formula; symmetry; system; method; result
InGeCl3; R3c, no. 161; -; HSE06; calculated band gap 4.32 eV
calcium beryllium nitride (Ca2BeN2); C2/m, no. 12; -; r²SCAN; "density ρ 2.69 g/cm³; formation energy ΔE_cp relative to the most competing phases 39 meV atom⁻¹; cohesive energy 4.61 eV per atom"
yttrium zirconium oxide (Y2ZrO5); Pnma, no. 62; temperature: 300, mass of: Zr, mass: 178.5; Boltzmann equation in the hybrid HSE06, with Zr's mass set to 178.5; "wave-like tunneling fraction of κ_L at 300 K from the HSE06 Boltzmann transport equation with one element's atomic mass altered 9.47 %; relative contribution of four-phonon processes to the scattering of heat-carrying modes at 300 K, from the HSE06 Boltzmann transport equation with the atomic mass of one element modified 3.9 %; MFP above which phonons carry half of the heat at 300 K (HSE06 Boltzmann transport, mass of one element altered) 36.6 nm; a-axis lattice thermal conductivity at 300 K (BTE, HSE06, atomic mass of one element modified) 5.76 W/mK; lattice thermal conductivity along the b axis at 300 K from the Boltzmann transport equation in HSE06 with the atomic mass of one element changed 7.59 W/mK; c-axis lattice thermal conductivity κ_l at T = 300 K from Boltzmann transport with the HSE06 hybrid functional and a modified mass for one element 6.75 W/mK"
scandium rhodium selenide (Sc7Rh2Se2); Imm2, no. 44; -; r²SCAN; formation energy from the elements -1.09 eV per atom
ordered Hf0.5Zr0.5C; P4/mmm, no. 123; -; the Boltzmann equation for a metal (r2SCAN, scaled by Ziman's formula, with PBEsol's spin-orbit correction); phonon-limited resistivity at 77 K from the Ziman formula (r2SCAN, including any spin-orbit correction) 1.04 uOhm cm
BaCdSbF; P4/nmm; -; HSE06; calculated smallest direct gap 0.89 eV
zirconium titanium oxide (Zr2TiO6); P42/mnm, no. 136; -; r²SCAN; static relative permittivity 77.8
thallium tin oxide (Tl2SnO3); Pnma, no. 62; (101) face; r²SCAN; VBM depth below vacuum 4.69 eV